DFT results

With r2SCAN+U, we obtain for Pb2FeVO6 (Amm2) an average volume per atom of 13 Å³/atom.
Calculations on Al₁₀SiO₁₇ (No. 186) with HSE yield an average volume per atom of 11 Å³/atom.